DFT results

amorphous SiO2 with 4.1 OH/nm², reaction O-[C5H13O2Si]* + HfCp(NMe2)3 → O-Hf(C5H5)(NMe2)2* + [C5H13O2Si]NMe2 (HfCp(NMe2)3 = (cyclopentadienyl)tris(dimethylamido)hafnium) at a full inhibitor layer of trimethoxy(propyl)silane (bound by Si(nPr)(OMe)3 + H* → SiC5H13O2* + CH4O; 2.8 per nm²), less one molecule per cell,, lateral cell area 1.45 nm², under 10 Pa of gas by transition-state theory on optB88-vdW//r2SCAN+rVV10 (remark: not checked against measurements; an unconfirmed saddle; one patch of a glass that a learned potential made; the separated products may be too high; the slab has a lower form; with estimated vibrations) → log10 of the net rate per site in s⁻¹ at 150 °C, ignoring competing reactions -23.3, log10 of the net rate per site in s⁻¹ at 250 °C, ignoring competing reactions -19.8, log10 of the net rate per site in s⁻¹ at 350 °C, ignoring competing reactions -17.4
amorphous Si3N4 with 4.3 NH2 and 4.3 NH per nm², reaction [C5H9O2]* + HfCl4 → Cl* + [C5H9O2]HfCl3 at a full inhibitor layer of pivalic acid (bound by tBuCOOH + NH2* → C5H9O2* + NH3; 3.4 per nm²), less one molecule per cell,, 1.16 nm² cell, gas at 10 Pa by transition-state theory on rev-vdW-DF2//r2SCAN+rVV10 (remark: not checked against measurements; an unconfirmed saddle; its edge-sharing tetrahedra may be unusually reactive; one patch of a glass that a learned potential made; the slab has a lower form; with estimated vibrations) → log10 of the net rate per site in s⁻¹ at 150 °C, ignoring competing reactions -10.8, log10 of the net rate per site in s⁻¹ at 250 °C, ignoring competing reactions -9.1, log10 of the net rate per site in s⁻¹ at 350 °C, ignoring competing reactions -7.9